Calculated properties

formula & space group & functional & result \\
\hline
C5H12ClNO & P21/c & r2SCAN+rVV10 & electron effective mass mn* (density of states) 1.9 m_0; effective DOS Nc (T = 300 K) 6.8e+19 cm^-3; energy of the next conduction band above the lowest one 0.00 eV; effective mass of holes 8.3 m_0; hole DOS mass mdh 7.7 m_0; VB effective density of states at 300 K 5.4e+20 cm^-3 \\
PdGeSe & Pca21 & r2SCAN & volume 18.7 Å3/atom \\